DFT results

Formula & Symmetry & Method & Result \\
\hline
Ca$_{2}$AlGe$_{2}$ & C2/m, no. 12 & r2SCAN & interband part of Im ε(ω) at a photon energy of 3 eV 20; interband part of Im ε(ω) at a photon energy of 5 eV 6.6 \\
CoNi$_{3}$ & Pmm2, no. 25 & r2SCAN & volume 10.6 A^3/atom \\